Within PBEsol, tetragonal AuPd2V (P4/mmm) is found to have a mean atomic volume of 15 Å3/atom.
monoclinic AgGaHg2S2Se2 (Cm) was studied in PET-MAD-S 1.6 (machine-learned potential), where its mean atomic volume equals 26 Å3/atom.
tetragonal CCoMgNi2 (P4/mmm) was studied in r2SCAN, where its mean atomic volume equals 11 Å3/atom.
Within SevenNet-0 (machine-learned potential), cubic AsCu3Te4 (P-43m) (at a pressure of 0.5 GPa) is found to have a mean atomic volume of 27 Å3/atom.
Mg3AuAg2 (P4/mmm) was studied in r2SCAN, where its mean atomic volume equals 18 Å3/atom.
Within MACE-MPA-0+D3(BJ) (machine-learned potential), CsLiZnS2 (I-4m2) is found to have a mean atomic volume of 23 Å3/atom.
rhombohedral ordered In0.75Al0.25As (R3m) (+1.6% strain applied along the [11-20] axis) was studied in HSE06, where its mean atomic volume equals 27 Å3/atom.
HfNbN2 (P-6m2) (1 + 1 superlattice) was studied in rVV10, where its mean atomic volume equals 12 Å3/atom.